Computed values

Calculations on the reaction Sr-O + HF → Sr-F + H-O of one molecule with one Sr-O bond in SrTiO3 in the amorphous state (one typical bond of length 2.66 Å, attacked Sr linked to 6 O, leaving O linked to 1 Ti and 3 Sr making 96°, 98° and 107° with the bond, clean site before exposure) with r2SCAN+rVV10 (remark: a learned potential made the glass) yield a Bader charge of the attacked Sr of 1.63 e and a Bader charge of the leaving O of -1.27 e.